Simulation summary

Calculations on Zn2Ti2SnO7 in Cmc21, no. 36 with r2SCAN meta-GGA yield a mean Bader charge (Zn) of 1.34 e, a mean Bader charge (Ti) of 2.22 e, a mean Bader charge (Sn) of 1.52 e and a mean Bader charge (O) of -1.24 e.
Calculations on BaAg2Te2 in I4/mmm, no. 139 with r2SCAN+rVV10 yield a mean electron effective mass of 0.33 electron masses.
Calculations on Gd2TiMoO8 in I-4, no. 82 with r2SCAN shifted to the HSE06 gap yield a refractive index at long wavelengths of 2.17, an electronic permittivity of 4.73, a refractive index at 589 nm of 2.24, a birefringence at long wavelengths of 0.091, a birefringence at 589 nm of 0.103 and a Abbe number of 25.
Calculations on Zr3Te in I-4, no. 82 with r2SCAN meta-GGA (remark: metallic, and in good metals electrons carry most of the heat) yield a bulk over shear modulus of 2.62, a longitudinal sound speed of 4.81 km/s, a transverse sound speed of 2.42 km/s, a mean sound speed of 2.71 km/s, a Debye temperature of 284 K and a minimum lattice thermal conductivity of 0.66 W/(m K).
With r2SCAN+U, we obtain for Li2AgVCl6 in R3, no. 146 a magnetisation of 0.11 T.
Calculations on Mn8O21 in P-1, no. 2 with r2SCAN+U yield a distance to the next valence band of its spin of 0.06 eV.
Calculations on BaCuTe2 in P4/nmm, no. 129 with r2SCAN+rVV10 yield a nearest neighbours (Cu–Te) of 2.54 Å and a nearest neighbours (Ba–Te) of 3.50 Å.
With r2SCAN+rVV10 shifted to the HSE06 gap, we obtain for C20H24F6N6O2Si in P-1, no. 2 a refractive index at long wavelengths of 1.78, an electronic permittivity of 3.17, a refractive index at 589 nm of 1.85, a birefringence at long wavelengths of 0.492, a birefringence at 589 nm of 0.591 and a Abbe number of 14.